(010)-oriented Mg2Y3Au3In surface [#38], d_slab = 13.0 Å | hybrid DFT (HSE06) (remark: doubtful: it includes the strain energy of another functional's geometry) | surface energy 1.41 J/m2
(010)-oriented TiVO4 surface [#11], d_slab = 11.0 Å | DFT (PBEsol) | surface energy 0.37 J/m2
(11-20)-oriented RbZnP surface [#187], d_slab = 10.1 Å | HISS+SOC (remark: doubtful: it includes the strain energy of another functional's geometry) | surface energy 0.46 J/m2
(101)-oriented PtSn4 surface [#125], d_slab = 8.5 Å | DFT (r2SCAN) | surface energy 0.47 J/m2
Hf2Pt2InSb [I-42d], (110) surface, 4.5 Å film | r2SCAN+D3(BJ) | surface energy 1.94 J/m2
MgInSnBi [P4mm], (110) surface, 14.6 Å film | DFT (PBEsol) | surface energy 0.45 J/m2
(101)-oriented YScAs surface [#129], d_slab = 14.4 Å | DFT (PBEsol) | surface energy 1.67 J/m2
(110)-oriented Sc4WRu5 surface [#123], d_slab = 4.4 Å | DFT (r2SCAN) | surface energy 2.08 J/m2
ZrPtSi [P63mc], (10-10) surface, 10.9 Å film | PET-MAD-S 1.6 (machine-learned potential) (remark: doubtful: the cells may differ in a second way, such as a distortion that only some of them made, so their differences needn't come from the stated change) | surface energy 1.96 J/m2
(001)-oriented SrPtIn surface [#198], d_slab = 14.0 Å | PET-OMat-S (machine-learned potential) | surface energy 0.64 J/m2
(010)-oriented Ag2SiTe3 surface [#14], d_slab = 10.9 Å | WC (remark: doubtful: it includes the strain energy of another functional's geometry) | surface energy 0.25 J/m2
(100)-oriented CoMnS3 surface [#11], d_slab = 17.0 Å | PET-OMat-S (machine-learned potential) | surface energy 0.54 J/m2
(100)-oriented V3C surface [#59], d_slab = 10.4 Å | DFT (r2SCAN) | surface energy 2.84 J/m2
Np2Pd2In [P4/mbm], (100) surface, 3.8 Å film | PET-OMat-S (machine-learned potential) (remark: not the ground state) | surface energy 1.16 J/m2
(110)-oriented InGeI3 surface [#63], d_slab = 16.5 Å | DFT (r2SCAN) (remark: doubtful: the cells may differ in a second way, such as a distortion that only some of them made, so their differences needn't come from the stated change) | surface energy 0.10 J/m2
CsMo3S3 [P63/m], (0001) surface, 4.4 Å film | DFT (r2SCAN) | surface energy 0.90 J/m2
(11-20)-oriented W4Mo3 surface [#160], d_slab = 8.9 Å | PET-OMat-S (machine-learned potential) | surface energy 3.04 J/m2
(10-10)-oriented CsKNa2Te2 surface [#164], d_slab = 18.5 Å | DFT (LDA) (remark: doubtful: it includes the strain energy of another functional's geometry) | surface energy 0.50 J/m2
(001)-oriented TaPd3 surface [#59], d_slab = 14.5 Å | DFT (r2SCAN) | surface energy 1.83 J/m2
InAl2Sb3 [Cc], (010) surface, 20.0 Å film | MACE-MPA-0 (machine-learned potential) | surface energy 0.47 J/m2
(110)-oriented Pd3Se surface [#63], d_slab = 13.6 Å | HISS (remark: doubtful: it includes the strain energy of another functional's geometry) | surface energy 1.13 J/m2
CsRbCaCl4 [I4mm], (100) surface, 8.0 Å film | GAM (remark: doubtful: it includes the strain energy of another functional's geometry) | surface energy 0.19 J/m2
(100)-oriented PrSF surface [#129], d_slab = 3.9 Å | GAM (remark: doubtful: it includes the strain energy of another functional's geometry) | surface energy 0.33 J/m2
(10-10)-oriented tin monoarsenide surface [#194], d_slab = 3.4 Å | PBEsol+D3(BJ) (remark: doubtful: it includes the strain energy of another functional's geometry) | surface energy 0.96 J/m2
(0001)-oriented MnFe2Ni2 surface [#166], d_slab = 4.0 Å | DFT (PBEsol) | surface energy 2.61 J/m2
(100)-oriented IrAl3 surface [#62], d_slab = 10.6 Å | DFT (LDA) (remark: doubtful: it includes the strain energy of another functional's geometry) | surface energy 2.33 J/m2
(100)-oriented BaNiAuP surface [#129], d_slab = 5.8 Å | DFT (r2SCAN) | surface energy 0.83 J/m2
(101)-oriented YScAg4 surface [#123], d_slab = 10.0 Å | r2SCAN+rVV10 | surface energy 1.68 J/m2
Pt2GeSn [Pmmn], (100) surface, 4.0 Å film | hybrid DFT (HSE06) (remark: doubtful: it includes the strain energy of another functional's geometry) | surface energy 0.89 J/m2
(10-10)-oriented Zr2Co3Al surface [#194], d_slab = 4.4 Å | PET-OMat-S (machine-learned potential) | surface energy 2.05 J/m2
(100)-oriented LaBiO2Te surface [#107], d_slab = 4.0 Å | DFT (r2SCAN) | surface energy 0.61 J/m2
(0001)-oriented Ti3Mo2 surface [#166], d_slab = 13.7 Å | DFT (PBEsol) | surface energy 2.48 J/m2